Calculated properties

PBE+U predicts that Ni2AlO4 [Fd-3m] has an enthalpy of formation of -1.9 eV atom⁻¹.
SevenNet-l3i5 (machine-learned potential) predicts that Li2BiSbS4 [Pmma] has an enthalpy of formation of -0.6 eV atom⁻¹.
LDA predicts that trigonal Al₁₀FeTa [P312] has an enthalpy of formation of -0.2 eV atom⁻¹.
PBE+D3 gives rhombohedral ordered Na₀.₈Li₀.₂F [R3̄m] (remark: doubtful: it includes the strain energy of another functional's geometry) an enthalpy of formation of -2.8 eV atom⁻¹.
MACE-MPA-0 (machine-learned potential) predicts that orthorhombic ordered Sn₀.₇₅Ge₀.₂₅O₂ [Pmm2] has an enthalpy of formation of -1.8 eV atom⁻¹.
LDA predicts that orthorhombic germanium(II) sulfide [Pnma] (remark: doubtful: it includes the strain energy of another functional's geometry) has an enthalpy of formation of -0.4 eV atom⁻¹. In the lab, GeS (Pnma) shows a formation enthalpy of -69 kJ/mol, or -0.358 eV/atom (298 K).
revPBE gives Mg2Zn [R32] an enthalpy of formation of 0.0 eV atom⁻¹.
PBE gives tetragonal In₄Cu [I4/mmm] an enthalpy of formation of 0.1 eV atom⁻¹.